{"formula": "Zr3Ru2Ga4", "sg": "C2/m, #12", "xc": "r2SCAN meta-GGA", "small-sphere absorption in water over the 400–700 nm range [μm²/μm³]": 14, "small-sphere absorption in water over the 700–1350 nm range [μm²/μm³]": 4.8}
{"formula": "CaMn3O(PO4)3", "sg": "P2_1/m, #11", "xc": "r2SCAN+U shifted to the HSE06 gap", "long-wavelength index of refraction": 1.88, "electronic dielectric constant": 3.52, "refractive index n (λ = 589 nm)": 1.97, "static electronic birefringence": 0.174, "birefringence at 589 nm": 0.244, "E_onset (direct absorption, α = 1/μm) [eV]": 2.51}
{"formula": "Ni2PdO4", "sg": "Cmmm", "xc": "r2SCAN+U shifted to the HSE06 gap", "long-wavelength index of refraction": 2.41, "electronic dielectric constant": 5.81, "refractive index n (λ = 589 nm)": 2.54, "static electronic birefringence": 0.224, "birefringence at 589 nm": 0.259, "Abbe value": 14}
{"formula": "Zr2Ti3Rh", "sg": "R-3m, #166", "xc": "r2SCAN meta-GGA", "size of the Ti NMR quadrupolar coupling CQ [MHz]": 10.6, "highest pure quadrupole resonance frequency of titanium [MHz]": 2.09, "Vzz(Rh) [×10²¹ V/m²]": 12.7, "(Vxx − Vyy)/Vzz at the Rh site": 0.00}
{"formula": "Zr6PtC4", "sg": "Cmcm, #63", "xc": "r2SCAN meta-GGA", "theoretical VBM–CBM gap [eV]": 0.00}
{"formula": "Mg4NiBi", "sg": "Immm, #71", "xc": "r2SCAN meta-GGA", "reflectance (λ = 450 nm) [%]": 61, "reflectance (λ = 550 nm) [%]": 62, "reflectance (λ = 633 nm) [%]": 62, "reflectance (λ = 650 nm) [%]": 62}
{"formula": "Ba6Au3F", "sg": "Cmc21", "xc": "r2SCAN meta-GGA", "mean Bader charge on barium atoms [e]": 1.08, "mean Bader charge on gold atoms [e]": -1.85, "mean Bader charge on fluorine atoms [e]": -0.92}
{"formula": "Hf4Mo2C3As3", "sg": "C2/c, #15", "xc": "r2SCAN meta-GGA", "cell volume per atom [Å³/atom]": 14.8}
{"formula": "La2PdSn8", "sg": "P4/mmm, #123", "xc": "r2SCAN meta-GGA", "plasma energy ħω_p [eV]": 4.63, "r.m.s. Fermi speed [×10⁵ m/s]": 6.23, "ρλ [×10⁻¹⁶ Ω m²]": 15.9, "lowest plasma frequency ωp [eV]": 3.96, "maximum plasma energy ħω_p [eV]": 4.93, "best-axis ρλ [×10⁻¹⁶ Ω m²]": 14.9}
{"formula": "La4SbAsS2", "sg": "P2/m, #10", "xc": "r2SCAN+rVV10", "size of the As NMR quadrupolar coupling CQ [MHz]": 9.00, "highest pure quadrupole resonance frequency of arsenic [MHz]": 4.51}
{"formula": "Ti2PdIn", "sg": "P4/mmm, #123", "xc": "r2SCAN meta-GGA", "reflectance (λ = 450 nm) [%]": 52, "reflectance (λ = 550 nm) [%]": 49, "reflectance (λ = 633 nm) [%]": 53, "reflectance (λ = 650 nm) [%]": 54}
{"formula": "C19H14N4OS", "sg": "P-1, #2", "xc": "r2SCAN+rVV10", "mean atoms-in-molecules (AIM) basin volume for C [Å³]": 10.0, "mean atoms-in-molecules (AIM) basin volume for H [Å³]": 6.3, "mean atoms-in-molecules (AIM) basin volume for O [Å³]": 16.9, "mean atoms-in-molecules (AIM) basin volume for N [Å³]": 14.1, "mean atoms-in-molecules (AIM) basin volume for S [Å³]": 27.1}
{"formula": "C7H12ClO6P", "sg": "P-1, #2", "xc": "r2SCAN+rVV10", "average electron effective mass [m0]": 11.00}
{"formula": "Yb3AuO6", "sg": "P-1, #2", "xc": "r2SCAN meta-GGA", "occupation n_5d per Yb atom": 1.2, "mean energy of the filled ytterbium 5d states measured from the valence band edge [eV]": -3.31, "occupation n_4f per Yb atom": 13.1, "mean energy of the filled ytterbium 4f states measured from the valence band edge [eV]": -1.57, "occupation n_5d per Au atom": 8.8, "mean energy of the filled gold 5d states measured from the valence band edge [eV]": -4.37}
{"formula": "Rb2Hg2PdBr8", "sg": "C2/m, #12", "xc": "r2SCAN+rVV10", "K0 [GPa]": 17}
{"formula": "YTiC2", "sg": "P6_3/mmc, #194", "xc": "r2SCAN meta-GGA", "shear modulus G [GPa]": 126, "Young modulus [GPa]": 305, "Poisson's ratio": 0.21, "density ρ [g/cm3]": 5.17, "modulus of hydrostatic compression [GPa]": 178, "elastic anisotropy index Aᵁ": 0.03}